Calculated properties

| compound | space group | method | energy of mixing from HgZn4S2Se3 and HgCd4S2Se3 in the R3m structure [meV/atom] |
|---|---|---|---|
| Hg2ZnCd7S4Se6 | #8 | PBEsol | 1.859 |